Calculated properties

Task: estimate the r2SCAN+rVV10 result for SrZnF4 (112)/Si (111), coincidence cell 2.
Answer: shortest distance across 1.66 Å

Task: estimate the r2SCAN+rVV10 with HSE06 band edges result for SrY2O4 (100) with a La2O2Te (101) overlayer.
Answer: valence offset (film less substrate) 2.17 eV and conduction offset (film less substrate) -0.511 eV

Task: estimate the r2SCAN+rVV10 result for TaB2 (0001)/Zr5Si3 (0001).
Answer: work of separation 4.56 J/m², shortest distance across 2.65 Å and contact potential 0.885 eV

Task: estimate the r2SCAN+rVV10 with HSE06 band edges result for AlGaAs2 (100) [zincblende (110)] with a Bi12SiO20 (110) overlayer, coincidence cell 2.
Answer: valence offset (film less substrate) -1.66 eV and conduction offset (film less substrate) -0.0416 eV

Q: What does r2SCAN+rVV10 with HSE06 band edges give for Pm-3m TbHg(100) on Pnma SrCaGe(100) (remark: this method failed a lab check: a barrier's change between two metals on one substrate; 4f levels left out)?
A: The electron barrier is 0.614 eV and the hole barrier is 0.243 eV.

Task: estimate the r2SCAN+rVV10 result for Nb3Sn (100)/Nb3Ge (100).
Answer: work of separation 4.83 J/m², shortest distance across 2.59 Å and contact potential -0.386 eV

Q: What does r2SCAN+rVV10 give for SiC (110) (F-43m)/Ge2Sb2Te5 (0001)?
A: The work of separation is 0.979 J/m², the shortest distance across is 2.13 Å and the interface dipole is 0.608 eV.

Task: estimate the r2SCAN+rVV10 result for Hf2Ge (101)/GaP (110).
Answer: shortest distance across 2.43 Å and interface dipole -1.14 eV

Q: What does r2SCAN+rVV10 with HSE06 band edges give for Fm-3m Au(111) on P21 HfZrO4(001) [ferroelectric hafnia (100)], fit 3 (remark: this method failed a lab check: a barrier's change between two metals on one substrate)?
A: The electron barrier is 1.77 eV and the hole barrier is 3.95 eV.

Q: What does r2SCAN+rVV10 give for Cu (100)/triclinic HfZrO4 (001) [baddeleyite (001)]?
A: The shortest distance across is 2.02 Å and the interface dipole is 0.293 eV.

Task: estimate the DFT-r2SCAN result for HfMo on amorphous Al2O3 (remark: a learned potential made the glass).
Answer: work function of the parted electrode 3.55 eV and unrelaxed work of separation 3.66 J/m²

Task: estimate the r2SCAN+rVV10 result for Mo(110) on BeAl2O4(100) (olivine structure).
Answer: spacing 1.71 Å

Q: What does r2SCAN+rVV10 with HSE06 band edges give for Li2Se (110) with a ScNiSb (110) overlayer?
A: The valence offset (film less substrate) is 3.23 eV and the conduction offset (film less substrate) is -0.0825 eV.

Task: estimate the HSE06 with r2SCAN's spin-orbit shift result for a vertical BiClTe/MoTe2 heterostructure of monolayers.
Answer: computed lower sheet's gap 1.37 eV and computed upper sheet's gap 1.54 eV

Q: What does r2SCAN+rVV10 with HSE06 band edges give for P4/nmm Ba2OTe(001) on P21/m ZrS3(001), fit 2?
A: The valence offset (film less substrate) is 1.61 eV and the conduction offset (film less substrate) is 2.06 eV.

Q: What does r2SCAN+rVV10 give for Ru (0001) in contact with wurtzite-type BeO (10−10) (remark: this method failed a lab check: a work of adhesion's change between two substrates)?
A: The work of separation is 0.820 J/m², the work of adhesion (at most twice the metal's surface energy) is 0.817 J/m² and the contact angle is 138 degrees.

Task: estimate the r2SCAN+rVV10 result for Pnma Ca2Si(011) on Fm-3m Xe(110).
Answer: work of separation 0.130 J/m², shortest distance across 3.49 Å and interface dipole 0.511 eV

Q: What does r2SCAN+rVV10 with HSE06 band edges give for Fd-3m Si(100) on Ibam SiS2(010), fit 2?
A: The valence offset (film less substrate) is 2.29 eV and the conduction offset (film less substrate) is -0.474 eV.

Q: What does r2SCAN+rVV10 give for Al (110)/NaInSe2 (10-14) (remark: this method failed a lab check: work of separation)?
A: The work of separation is 0.729 J/m².

Task: estimate the r2SCAN+rVV10 result for LaCuO2 (11-20)/monoclinic ZrO2 (110), coincidence cell 2.
Answer: work of separation 1.56 J/m², shortest distance across 2.09 Å and interface dipole -1.01 eV

Task: estimate the r2SCAN+rVV10 with HSE06 band edges result for AlSb (100) with a BaZnOS (010) overlayer, coincidence cell 2.
Answer: valence offset (film less substrate) -2.22 eV and conduction offset (film less substrate) -0.397 eV

Q: What does r2SCAN+rVV10 give for Bi2OS2 (001)/La3TaO7 (100)?
A: The work of separation is 0.443 J/m², the shortest distance across is 3.31 Å and the interface dipole is 1.35 eV.

Q: What does r2SCAN+rVV10 give for Mo (110) in contact with Ta-terminated ε-Fe2N-type Ta2N (0001)?
A: The work of separation is 6.36 J/m², the work of adhesion (at most twice the metal's surface energy) is 6.36 J/m², the contact angle is 27.6 degrees and the spacing is 2.25 Å.

Q: What does HSE06+SOC give for a Mg0.875Hg0.125S/Mg0.6875Hg0.3125Se heterostructure (substrate: InP(110))?
A: The electron barrier from the first layer into the second is -0.334 eV, the hole barrier from the first layer into the second is -0.740 eV, the computed first layer's gap is 2.97 eV and the computed second layer's gap is 1.90 eV.

Task: estimate the r2SCAN+rVV10 result for BaMoO4 (001)/MoSe2 (0001).
Answer: work of separation 0.298 J/m², shortest distance across 3.09 Å and interface dipole -0.0422 eV

Task: estimate the r2SCAN+rVV10 with HSE06 band edges result for P-3m1 TiS2(0001) on F-43m GaAs(100).
Answer: valence offset (film less substrate) -0.163 eV and conduction offset (film less substrate) -0.855 eV

Task: estimate the r2SCAN+rVV10 with HSE06 band edges result for InN (0001)A with a Cs2PbCl6 (111) overlayer.
Answer: valence offset (film less substrate) -1.52 eV and conduction offset (film less substrate) 0.215 eV

Task: estimate the HSE06+SOC result for an AlP/GaP heterostructure (substrate: GaP(110)).
Answer: electron barrier from the first layer into the second 0.610 eV, hole barrier from the first layer into the second -0.584 eV, computed first layer's gap 2.19 eV and computed second layer's gap 2.22 eV
Measurements on the interface of AlP with GaP (zincblende) find a valence band offset of 0.55 eV (GaP's edge is the higher).

Q: What does r2SCAN+rVV10 give for Pbcn Mo2C(010) on Cmc21 Si2N2O(110)?
A: The shortest distance across is 1.85 Å and the interface dipole is -0.0366 eV.

Q: What does r2SCAN+rVV10 give for P6422 TaSi2(10-11) on Cmcm ZrSi(001)?
A: The work of separation is 2.86 J/m², the shortest distance across is 2.33 Å and the contact potential is 1.04 eV.

Task: estimate the r2SCAN+rVV10 with HSE06 band edges result for MnSb (10-11)/PbClF (001) (remark: this method failed a lab check: a barrier's change between two metals on one substrate).
Answer: electron barrier 0.644 eV and hole barrier 3.64 eV

Q: What does DFT-r2SCAN give for amorphous SiO2/HfO2 with an oxide layer of 50% Ca and 50% Li (remark: a learned potential made the glass)?
A: The threshold shift is -0.984 V, the added thickness is 1.45 Å and the energy per cation from its crystalline oxide is -0.720 eV.